Calculations on inverse spinel NiFe₂O₄ (Imma) with HSE06 hybrid DFT yield a calculated largest gap near E_F of 2.348 eV, a calculated highest occupied to lowest unoccupied eigenvalue gap of 2.348 eV and a maximum local spin moment of 4.212 μB. In experiments on NiFe2O4 (inverse spinel, Fd-3m), the ordered moment is 4.73 μB (for Fe, octahedral B site, neutron diffraction).

With r2SCAN meta-GGA, we obtain for Ni substituting for In in wolframite InTaO4 (P2/c) (1 in 4) (remark: doubtful) a calculated largest gap near E_F of 1.461 eV.

Calculations on the (100) Fe₂Al surface (I4/mmm) (thickness t = 5.7 Å) with r2SCAN meta-GGA yield a specific surface energy of 2.28 J m⁻².

Calculations on the (112̄0) wurtzite AlAs surface (P6₃mc) (thickness t = 18.0 Å) with HSE06@PBE yield an ionization energy of 5.68 eV. As measured, AlAs (F-43m) has an ionisation energy of 6 eV.

With r2SCAN meta-GGA, we obtain for the point defect v_Mg× in Mg₂LaPt₂ (P4/mmm) (pure-element reservoirs, 30-atom supercell) a formation enthalpy of 1.54 eV.

With HSE06 hybrid DFT, we obtain for the point defect Nb_Ga in chalcopyrite AgGaS₂ (I4̄2d) (1 out of 8) a substitution energy E_sub of 0.62 eV.

With PET-OMAD-S (machine-learned potential), we obtain for TiTaPtAl₃ (Amm2) an incompressibility of 147 GPa.

Calculations on a (100) film of LaTi2Ga4 (about 14 Å thick (on the ordered crystal's own axes), with Al for the outermost Ga) with r2SCAN meta-GGA yield a WF of 4.26 eV.

Calculations on the (010) HgZn₂SSe₂ surface (Cm) (thickness t = 8.0 Å) with DFT (PBEsol) yield an EA of 4.25 eV.

With SG4, we obtain for the point defect As_N in w-BN (P6₃mc) (1 out of 36) a calculated largest gap near E_F of 3.722 eV and a calculated highest occupied to lowest unoccupied eigenvalue gap of 3.722 eV. In experiments on undoped BN (h-BN, P63/mmc), the band gap is 6.1 eV.

Calculations on In₂Al₂BAs₃P₂ (Cm) with r2SCAN meta-GGA yield a mean atomic volume of 21.7 Å3/atom.

With PET-OMat-S (machine-learned potential), we obtain for Ru₃Cu₂Al₅ (P2/m) an incompressibility of 162 GPa.

With DFT (PBEsol), we obtain for SrAg4Ge2 (Cmmm) a Debye temperature from elastic constants of 244.0 K.

With DFT (PBEsol), we obtain for a neutral Lu interstitial in LuWO4Cl (P-1) (28-atom cell) a maximum host-atom displacement of 0.380 angstrom.

With r²SCAN+rVV10, we obtain for the point defect Cd_Cr in AgCrTiS₄ (P2/m) (1 out of 4) a substitution energy E_sub of 2.56 eV.

With PET-OMat-S (machine-learned potential), we obtain for SrVAlS₄ (P4/nbm) an incompressibility of 32 GPa.

With BEEF-vdW, we obtain for SrNiH₆ (R3̄m) an electron effective mass m* of 0.45 m_e.

With MS-B86bl, we obtain for Ge₃SiC (Cm) a calculated band gap of 0.00 eV.

With DFT-LDA, we obtain for the (100) Pt₄CuSn surface (C2/m) (thickness t = 8.8 Å) (remark: doubtful: it includes the strain energy of another functional's geometry) a specific surface energy of 1.86 J m⁻².

Calculations on the point defect Ni_Al in ZnAl₂Te₄ (P4̄2m) (1 out of 8) with DFT (PBEsol) (remark: doubtful) yield a substitution energy E_sub of 2.10 eV.

With r2SCAN meta-GGA, we obtain for the point defect Ba_Ra in Ra₂LuSbO₆ (Fm3̄m) (12.5% Ba doping) a calculated largest gap near E_F of 4.052 eV and a calculated highest occupied to lowest unoccupied eigenvalue gap of 4.052 eV.

With HSE06 hybrid DFT, we obtain for As substituting for Ge (site 1 of 4) in Ge2Si3C2 (R3m) (1 in 12) an electronic DOS in a window of about ±0.4 eV centered on the Fermi energy of 0.107 states/eV per atom.

With WC, we obtain for RhCoCu₂Al₆ (P3m1) an electronic DOS in a window of about ±0.4 eV centered on the Fermi energy of 0.344 states/eV per atom.

Calculations on the point defect W_Ca in fluorite CaF₂ (1 out of 8) with LDA+U (remark: doubtful: the cell isn't fully relaxed) yield a total spin magnetic moment of the cell of 2 μB and a maximum local spin moment of 1.547 μB.

Calculations on the (010) RbBr₂Cl surface (Cm) (thickness t = 12.8 Å) with HSE06 hybrid DFT yield a calculated band gap of 3.37 eV.

With rVV10, we obtain for the point defect As_Si in NpCo₂Si₂ (I4/mmm) (1 out of 10) (remark: not the ground state) an electronic DOS in a window of about ±0.4 eV centered on the Fermi energy of 1.411 states/eV per atom, an electron spin polarization in an energy window around E_F of 54.49 %, a total spin magnetic moment of the cell of 20.02 μB and a maximum local spin moment of 3.312 μB.

Calculations on Ba3Sr3Sn2O2 (R-3m) with r2SCAN meta-GGA yield a calculated band gap of 0.00 eV.

With HSE06+D3(BJ), we obtain for a two-dimensional crystal of ScHfTe₄ (P2/m) (2 monolayers) an electronic DOS in a window of about ±0.2 eV centered on the Fermi energy of 0.342 states/eV per atom.

With r2SCAN meta-GGA, we obtain for HfPdCu (P4/nmm) an electronic DOS in a window of about ±0.4 eV centered on the Fermi energy of 0.312 states/eV per atom.

With HSE06 hybrid DFT, we obtain for the (100) Co₂ZrGe₂ surface (I4/mmm) (thickness t = 5.7 Å) (remark: doubtful: it includes the strain energy of another functional's geometry) a specific surface energy of 2.43 J m⁻².

Calculations on MgPt₄Zn₂Ge (P4/mmm) with vdW-DF-cx (remark: doubtful: it includes the strain energy of another functional's geometry) yield a formation enthalpy of -0.53 eV per atom.

Calculations on the (110) Zr₂AuB₂ surface (Cmmm) (thickness t = 6.1 Å) with r²SCAN+SOC yield an electronic DOS in a window of about ±0.2 eV centered on the Fermi energy of 0.598 states/eV per atom.